With hybrid DFT (HSE06), we obtain for a vacancy–nitrogen defect pair (Va_B–N_B) in h-boron nitride (at the measured lattice, charge -2, spin 1/2, about C1 symmetry, nucleus: N with 1 N at 1.29 Å and 1 B at 1.43 Å, 1.29 Å from the atom with the most spin) a ¹⁴N isotropic hyperfine coupling constant of 6.43 MHz, a ¹⁴N dipolar HFCC A_dip (A∥ = A_iso + 2A_dip) of 15.1 MHz, a ¹⁴N NQCC of -5.48 MHz, an EFG asymmetry parameter η of 0.65, a site spin magnetisation (Voronoi-cell integration) of 0.280 electrons and an integrated s spin density inside the atomic PAW sphere of 0.005 electrons.
With PBEsol on HSE06 geometries, we obtain for a vacancy–sulfur defect pair (Va_Al–S_N) in wurtzite aluminum nitride [P63mc] (charge -1, spin 1/2, about C1 symmetry, nucleus: N with 4 Al at 1.88 to 1.90 Å, 2.89 Å from the atom with the most spin, the higher in isotropic coupling's size of 2 such) a ¹⁴N isotropic hyperfine coupling constant of 2.77 MHz, a ¹⁴N dipolar HFCC A_dip (A∥ = A_iso + 2A_dip) of 2.45 MHz, a ¹⁴N NQCC of 0.12 MHz and a site spin magnetisation (Voronoi-cell integration) of 0.044 electrons.
With hybrid DFT (HSE06), we obtain for a rhenium-for-gallium substitution in hexagonal gallium nitride (charge +3, spin 1/2, about Cs symmetry, nucleus: N with 1 Re at 1.88 Å and 3 Ga at 2.08 to 2.09 Å, 1.88 Å from the atom with the most spin) a ¹⁴N isotropic hyperfine coupling constant of -0.96 MHz, a ¹⁴N dipolar HFCC A_dip (A∥ = A_iso + 2A_dip) of 4.16 MHz, a ¹⁴N NQCC of -0.80 MHz, an EFG asymmetry parameter η of 0.57, a site spin magnetisation (Voronoi-cell integration) of 0.064 electrons and an atomic p spin population ρp (PAW sphere) of 0.029 electrons.
With DD-PBE0 on HSE06 geometries, we obtain for vanadium (V, which isn't a vacancy) on Si's site in beta-Si3N4 [P63/m] (charge -1, spin 1, about Cs symmetry, nucleus: N with 2 Si at 1.69 Å and 1 V at 1.94 Å, 1.94 Å from the atom with the most spin) a ¹⁴N isotropic hyperfine coupling constant of -4.57 MHz, a ¹⁴N dipolar HFCC A_dip (A∥ = A_iso + 2A_dip) of 0.10 MHz and a site spin magnetisation (Voronoi-cell integration) of 0.028 electrons.